Within ωB97M-V/SMD//B3LYP-D4, Si-N bond breaking by H2O (HF-assisted, aqueous, Si3N4 cluster model Si(NHSiH3)2F-NHSiH3) (3 further explicit waters, etchant at 1 mol/L, associative path) (remark: this method missed its lab check) is found to have a ΔG of the reactant complex vs. separated reactants (25 °C) of 30.2 kJ/mol, a Gibbs free energy of the first transition state (Si-O bond formation) relative to the separated reactants at 25 °C of 50.5 kJ/mol, a relative Gibbs energy of intermediate 1 (adduct, 25 °C, separated reactants = 0) of 45.0 kJ/mol, a free energy at 25 °C of the second activated complex (2 hydrogen transfers) relative to the sum of the individual reactant free energies of 58.5 kJ/mol, a Gibbs free energy of the second intermediate (adduct) relative to the separated reactants at 25 °C of 18.8 kJ/mol and a G(INT3, adduct) − G(separated reactants) at 25 °C of 21.9 kJ/mol.
the hydrolysis of Si(NHSiH3)2(OH)-OSiH3 (a SiON cluster model) at the Si-O bond by liquid water (3 further explicit waters, in pure water, associative path) was studied in ωB97M-V/SMD//B3LYP-D4 (remark: this method missed its lab check), where its ΔG of the reactant complex vs. separated reactants (25 °C) equals 16.8 kJ/mol, its Gibbs free energy of the intermediate (adduct) relative to the separated reactants at 25 °C equals 87.1 kJ/mol and its ΔG_PC relative to isolated reactants (T = 25 °C) equals 29.0 kJ/mol.
Within LC-ωPBE-D3(BJ)/SMD//B3LYP-D4, Ga–N bond cleavage by aqueous H3PO4 in [Ga(OH)3–NH2]⁻ (a cluster model of GaN in alkaline solution) (3 further explicit waters, etchant at 1 mol/L, a path on which the metal first binds the new group) (remark: this method missed its lab check; includes the metal's uptake of water; the metal may hold too few waters) is found to have a ΔG of the reactant complex vs. separated reactants (25 °C) of -88.5 kJ/mol, a Gibbs free energy of the first transition state (Ga-O bond formation) relative to the separated reactants at 25 °C of -75.9 kJ/mol, a free energy at 25 °C of the intermediate with the bond unbroken and a new non-aqua ligand on the metal centre, relative to the isolated reactants of -104.4 kJ/mol, a G(TS2) − G(separated reactants) for the Ga–N bond-breaking step at 25 °C of -65.4 kJ/mol and a ΔG_PC relative to isolated reactants (T = 25 °C) of -101.1 kJ/mol.
Within DLPNO-CCSD(T)/CBS//B3LYP-D4 plus ωB97M-V/SMD solvation, the aqueous cleavage of the Si-Si bond of SiH2(OH)-SiH2BH3⁻ (a cluster model of boron-doped silicon) by HF2⁻ (3 further explicit waters, etchant at 1 mol/L, associative path) (remark: this method missed its lab check; continuum solvation is poor at so high a charge) is found to have a ΔG of the reactant complex vs. separated reactants (25 °C) of 22.6 kJ/mol, a Gibbs free energy of the intermediate (adduct) relative to the separated reactants at 25 °C of 56.9 kJ/mol, a TS2 free energy relative to the sum of the isolated reactants (Si-Si breaking, transfer of 2 H, T = 25 °C) of 143.0 kJ/mol and a ΔG_PC relative to isolated reactants (T = 25 °C) of -100.9 kJ/mol.
Within ωB97M-V/C-PCM//B3LYP-D4, the aqueous etch step in which water breaks the Si-H bond of SiGe (modeled as the cluster SiH(GeH3)2-H) (3 further explicit waters, in pure water, direct path with no adduct) (remark: this method missed its lab check) is found to have a ΔG of the reactant complex vs. separated reactants (25 °C) of 35.2 kJ/mol, a Gibbs free energy of activation for Si–O bond formation, Si–H bond cleavage and 4 H transfers at 25 °C relative to the separated reactants of 138.3 kJ/mol and a ΔG_PC relative to isolated reactants (T = 25 °C) of -28.3 kJ/mol.
the aqueous cleavage of the B-F bond of [B(OH)3-F]⁻ by water (3 further explicit waters, in pure water, dissociative path) was studied in DLPNO-CCSD(T)/CBS//B3LYP-D4 plus ωB97M-V/SMD solvation (remark: this method missed its lab check), where its ΔG of the reactant complex vs. separated reactants (25 °C) equals 10.8 kJ/mol, its Gibbs energy of the first transition state relative to the separated reactants (B-F breaks, 25 °C) equals 40.6 kJ/mol, its ΔG(intermediate) vs. separated reactants (bond broken, site left vacant, 25 °C) equals 9.5 kJ/mol, its relative free energy of TS2 at 25 °C (B-O bond formation, separated reactants taken as zero) equals 47.8 kJ/mol and its ΔG_PC relative to isolated reactants (T = 25 °C) equals 41.9 kJ/mol.
the aqueous cleavage of the Si-Si bond of SiH2(SiH3)-SiH3 (a cluster model of silicon) by HF (3 further explicit waters, etchant at 1 mol/L, direct path with no adduct) was studied in PBE0-D3(BJ)/SMD//B3LYP-D4 (remark: this method missed its lab check), where its ΔG of the reactant complex vs. separated reactants (25 °C) equals 27.6 kJ/mol, its Gibbs energy at 25 °C of the activated complex (forming Si···F, breaking Si···Si, transfer of 3 H) minus that of the isolated reactants equals 108.6 kJ/mol and its ΔG_PC relative to isolated reactants (T = 25 °C) equals -22.0 kJ/mol.
aqueous-phase scission of the indium–nitrogen bond in InCl2(H2O)-NH2 (a molecular model for InN) by the OH⁻ ion (3 further explicit waters, etchant at 1 mol/L, hydrolysis) was studied in ωB97M-V/SMD//B3LYP-D4 (remark: this method missed its lab check; includes the metal's uptake of water; the metal may hold too few waters), where its ΔG of the reactant complex vs. separated reactants (25 °C) equals -43.4 kJ/mol, its Gibbs energy of activation Δ‡G from separated reactants (indium–nitrogen bond cleavage, T = 25 °C) equals -2.1 kJ/mol and its ΔG_PC relative to isolated reactants (T = 25 °C) equals -6.6 kJ/mol.